First-principles data

the gas-phase dissociative electron attachment e⁻ + WF5(NiPr2) → WF5⁻ + NiPr2 by r2SCAN-D4//ωB97X-D3(BJ) (remark: not checked against measurements) => thermochemical threshold at 0 K 1.04 eV
gas-phase dissociative ionization e⁻ + CrCp(OH) → CrCp⁺ + OH + 2 e⁻ by ωB97M-V//ωB97X-D3(BJ) (remark: not checked against measurements) => thermochemical threshold at 0 K 10.70 eV
polar dissociation of an isolated Cr(CO)$_4$(PF$_3$) molecule to Cr(CO)$_3$(PF$_3$)⁻ and CO⁺ by electron impact by PBE0-D3(BJ)//ωB97X-D3(BJ) (remark: not checked against measurements) => thermochemical threshold at 0 K 13.78 eV
gas-phase dissociative electron attachment e⁻ + Mg(EtCp)(OH) → Mg(OH) + EtCp⁻ by r2SCAN-D4//ωB97X-D3(BJ) (remark: not checked against measurements) => thermochemical threshold at 0 K 1.68 eV
gas-phase ion-pair formation e⁻ + NiH(iPr-amd) → Ni(iPr-amd)⁺ + H⁻ + e⁻, iPr-amd: N,N'-diisopropylacetamidinato by B2GP-PLYP-D3(BJ)//ωB97X-D3(BJ) (remark: not checked against measurements) => thermochemical threshold at 0 K 7.86 eV
gas-phase dissociative ionization e⁻ + S(OiPr)2 → S(OiPr)⁺ + OiPr + 2 e⁻ by B2GP-PLYP-D3(BJ)//ωB97X-D3(BJ) (remark: not checked against measurements) => thermochemical threshold at 0 K 11.05 eV
the gas-phase ion-pair formation e⁻ + ScCl2(NiPr2) → ScCl2⁻ + NiPr2⁺ (rearranged) + e⁻ by B2GP-PLYP-D3(BJ)//ωB97X-D3(BJ) (remark: not checked against measurements) => thermochemical threshold at 0 K 7.24 eV
gas-phase dissociative electron attachment e⁻ + Sb(OH)(OiPr)2 → Sb(OiPr)2⁻ + OH by PBE0-D3(BJ)//ωB97X-D3(BJ) (remark: not checked against measurements) => thermochemical threshold at 0 K 2.50 eV
the gas-phase dissociative electron attachment e⁻ + Mo(CO)5(thf) → Mo(CO)5⁻ + THF, thf: tetrahydrofuran by ωB97M-V//ωB97X-D3(BJ) (remark: not checked against measurements) => thermochemical threshold at 0 K -0.70 eV
gas-phase dissociative electron attachment e⁻ + PdCpH → PdCp + H⁻ by r2SCAN-D4//ωB97X-D3(BJ) (remark: not checked against measurements; a structure keeps a stray imaginary mode) => thermochemical threshold at 0 K 1.95 eV
gas-phase dissociative electron attachment e⁻ + SiF3(iPr-amd) → SiF2(iPr-amd)⁻ (rearranged) + F, iPr-amd: N,N'-diisopropylacetamidinato by r2SCAN-D4//ωB97X-D3(BJ) (remark: not checked against measurements) => thermochemical threshold at 0 K 5.20 eV
gas-phase dissociative ionization e⁻ + SeMe(OSiMe3) → Se(OSiMe3)⁺ + CH3 + 2 e⁻ by B2GP-PLYP-D3(BJ)//ωB97X-D3(BJ) (remark: not checked against measurements) => thermochemical threshold at 0 K 10.47 eV